Calculated properties

crystal; system; method; remark; gas-phase electronic contribution to ΔG‡ at 25 °C [kJ/mol]; continuum solvation contribution to ΔG‡ at 25 °C [kJ/mol]; zero-point energy contribution to the Gibbs free energy of activation at 25 °C [kJ/mol]; ΔH_therm contribution to ΔG‡(25 °C) [kJ/mol]; entropic component of the activation free energy (−TΔS, 25 °C) [kJ/mol]
reaction of SiH₂F-SiH₃ with H₂O₂/NH₃ in water (Si-Si bond oxidation, silicon cluster model); 3 further explicit waters, etchant at 1 mol/L, its parts already together, multistep oxidation; ωB97M-V/SMD//B3LYP-D4; this method missed its lab check; 0.6; 38.2; -6.6; -0.4; 1.6
the aqueous oxidation of the Si-Si bond of SiHF-Si on an edge of a ten-atom cage cut from silicon and capped with H, as on a (100) face (a cluster model of silicon) by H2O2 with HF; 3 further explicit waters, etchant at 1 mol/L, its parts already together, multistep oxidation; ωB97M-V/SMD//B3LYP-D4; this method missed its lab check; 22.0; -5.6; -2.6; 0.5; 55.4
wet-etch step in which aqueous F⁻ breaks the Hf-N bond of HfF₃-NH₂ (a surface cluster model of surface-oxidized hafnium nitride); 3 further explicit waters, etchant at 1 mol/L, a path on which the metal first binds the new group; ωB97M-V/SMD//B3LYP-D4; "this method missed its lab check; the metal has fewer neighbors than in many solids, so may react far more easily than its film; the metal may hold too few waters; ωB97M-V's barriers on metals are below measured ones"; 59.2; -13.6; -0.4; -2.0; 5.6
cleavage of Si(OH)₃-SiH₂BH₃⁻ at its Si-Si bond by OH⁻ in water, as a cluster model for boron-doped silicon; 3 further explicit waters, etchant at 1 mol/L, associative path; ωB97M-V/SMD//B3LYP-D4; "this method missed its lab check; continuum solvation is poor at so high a charge"; 82.2; -6.4; 0.9; -3.7; 7.3
Si–Si bond-breaking reaction between water and SiF₃-Si(GeH₃)₃ (a cluster representing SiGe) under aqueous conditions; 3 further explicit waters, in pure water, associative path; ωB97M-V/SMD//B3LYP-D4; this method missed its lab check; 106.1; -81.0; 3.5; -2.9; 52.2